With HSE06, we obtain for CsCr3V2Se8 in C2/m a calculated direct gap E$_{g}$^dir of 0.40 eV. With r2SCAN, we obtain for Rb2NiPu3O12 in R-3m an electron effective mass in the ab plane of 5.8 m0. Calculations on Nb3SI6Br in P3m1 with r²SCAN+rVV10 yield an in-plane (ab) hole effective mass of 4.7 m0 and a m$_{h}$* (∥ c) of 4.9 m0. With r²SCAN+rVV10, we obtain for RbCdP in P-6m2 a calculated direct gap E$_{g}$^dir of 0.63 eV. With r2SCAN, we obtain for Ag$_{3}$GaAl$_{4}$ in Pmn2$_{1}$ a cell volume per atom of 17.4 Å³ per atom. Calculations on K4GeO4 in P21/c with r2SCAN yield a number of electrons in occupied 3p states per K atom of 6.0, a mean energy of the filled potassium 3p states measured from the valence band edge of -12.32 eV, a number of electrons in occupied 4s states per Ge atom of 0.5, a mean energy of the filled germanium 4s states measured from the valence band edge of -5.51 eV, a number of electrons in occupied 4p states per Ge atom of 1.0 and a mean energy of the filled germanium 4p states measured from the valence band edge of -2.66 eV. Calculations on Ag$_{4}$Zn$_{3}$Ga in P4/mmm with r2SCAN yield a plasma frequency of 8.07 eV, a Fermi-surface rms average of v$_{F}$ of 13.3 ×10⁵ m/s, a ρ·λ of 10.4 ×10⁻¹⁶ Ω m², a lowest plasma frequency ω$_{p}$ of 7.56 eV, a max. plasma freq. of 8.31 eV and a ρλ product along the best axis of 9.85 ×10⁻¹⁶ Ω m². With r²SCAN+U, we obtain for SrCaMnF$_{6}$ in P312 an average electron effective mass of 0.56 m0. Calculations on LiTiF$_{4}$ in Cmmm with HSE06 yield a size of the largest magnetic moment inside any titanium atomic sphere of 0.69 μ_B. With r²SCAN+U+rVV10, we obtain for KIn2TiCl6 in P-1 a local magnetic moment on Ti of 0.83 μ_B. With r2SCAN, we obtain for Tm$_{5}$Si$_{2}$Sb$_{2}$ in Cmce a free-carrier plasma energy without interband screening of 2.10 eV, a smallest principal Drude plasma energy ħω_p of 1.40 eV, a lowest plasmon energy of 15.57 eV, an opaque-surface solar absorptance α$_{sol}$ of 55 %, a visible light transmittance of a 10 nm film of 29 % and a spectral extent of optical hyperbolicity of 0.00 eV. With r²SCAN+rVV10, we obtain for FrKTe$_{4}$ in P4/mmm a partial DOS of Te 5s states at E$_{F}$ per eV and Te atom of 0.023 and a partial DOS of Te 5p states at E$_{F}$ per eV and Te atom of 0.37. With r2SCAN, we obtain for Rh$_{2}$PtInB in P4/mmm a partial DOS of Rh 4d states at E$_{F}$ per eV and Rh atom of 0.20, a partial DOS of Pt 5d states at E$_{F}$ per eV and Pt atom of 0.077, a partial DOS of In 5s states at E$_{F}$ per eV and In atom of 0.00, a partial DOS of In 5p states at E$_{F}$ per eV and In atom of 0.040 and a partial DOS of B 2p states at E$_{F}$ per eV and B atom of 0.013. Calculations on CaLa$_{2}$ZrO$_{6}$ in R-3 with r2SCAN yield an electric field gradient V$_{zz}$ at Ca of 3.11 ×10²¹ V/m², a η$_{Q}$(Ca) of 0.00, an absolute value of the nuclear quadrupole coupling constant of calcium of 3.07 MHz, a highest nuclear quadrupole resonance frequency of calcium of 0.658 MHz, an electric field gradient V$_{zz}$ at La of 21.9 ×10²¹ V/m² and a η$_{Q}$(La) of 0.00. With r2SCAN, we obtain for Ag$_{2}$Au$_{4}$Zn$_{3}$ in C2/m a number of electrons in occupied 4d states per Ag atom of 9.9, a band center ε_4d − E$_{F}$ of occupied Ag states of -5.01 eV, a number of electrons in occupied 5d states per Au atom of 9.8, a band center ε_5d − E$_{F}$ of occupied Au states of -4.79 eV, a number of electrons in occupied 3d states per Zn atom of 10 and a band center ε_3d − E$_{F}$ of occupied Zn states of -7.76 eV. With r²SCAN shifted to the HSE06 gap, we obtain for Rb2NaRhF6 in Fm-3m an energy at which direct absorption first reaches 10 per micrometre of 7.86 eV, an optical absorption coefficient for vertical transitions at a wavelength of 589 nm of 0.00 per μm and an ideal solar conversion efficiency of a 0.5 micron thick PV cell without phonon-assisted absorption of 0.0 %. With r2SCAN, we obtain for Ti$_{8}$VSn$_{2}$ in Immm a D(E$_{F}$) with spin-orbit interaction of 0.70 per eV per atom. With r2SCAN, we obtain for LaPt$_{2}$Ga in Pnma a distance between the nearest platinum and gallium atoms of 2.48 Å and a distance between the nearest lanthanum and platinum atoms of 3.06 Å. With r²SCAN+rVV10, we obtain for UAu2I8 in P-1 a ⟨q$_{Bader}$⟩(Au) of 0.03 e, a ⟨q$_{Bader}$⟩(U) of 1.94 e and a ⟨q$_{Bader}$⟩(I) of -0.25 e. Calculations on the Mössbauer hyperfine parameters of 237Np in Sr$_{2}$InNpO$_{6}$ in P2$_{1}$/c with r2SCAN yield a Np isomer shift relative to NpAl$_{2}$ of -39 mm/s. With r2SCAN, we obtain for PuSnO in P4/nmm a net magnetization of 0.91 T and a spin polarisation P(E$_{F}$) of 86 %. With r2SCAN, we obtain for YRu4As12 in Im-3 a volume-normalised absorption cross-section of a small spherical particle in water over 400–700 nm of 6.4 μm²/μm³ and a volume-normalised absorption cross-section of a small spherical particle in water over 700–1350 nm of 2.0 μm²/μm³. Calculations on MgFeF$_{4}$ in P-1 with HSE06 yield a calculated direct gap E$_{g}$^dir of 4.00 eV. Calculations on Ca2[B3O3(OH)6](OH)·3H2O in P-1 with r2SCAN yield a distance between the nearest hydrogen and oxygen atoms of 0.97 Å, a distance between the nearest boron and oxygen atoms of 1.45 Å and a distance between the nearest calcium and oxygen atoms of 2.38 Å.